Simulation summary

compound & symmetry & functional & result \\
\hline
Na4PbS4 & P-421c & DFT-r2SCAN & density 3.26 g/cc; formation energy ΔE$_{cp}$ relative to the most competing phases 9 meV per atom; atomization energy per atom 3.12 eV per atom \\
triclinic LaB$_2$O$_4$Cl & P$\bar{1}$ & DFT-r2SCAN & density 3.98 g/cc; formation energy ΔE$_{cp}$ relative to the most competing phases -7 meV per atom; atomization energy per atom 6.58 eV per atom \\
hexagonal FeGe & - & DFT-r2SCAN & density 7.27 g/cc; atomization energy per atom 4.26 eV per atom; density of states at the Fermi level 0.642 per eV per atom \\
tetragonal Mn$_6$Zn$_2$CN & P4/mmm & DFT-r2SCAN & density 6.45 g/cc; formation energy ΔE$_{cp}$ relative to the most competing phases -7 meV per atom; atomization energy per atom 3.72 eV per atom; density of states at the Fermi level 0.36 per eV per atom \\